Computed values

GaBr (Cmcm) by r2SCAN+rVV10 -> formation energy -0.52 eV/atom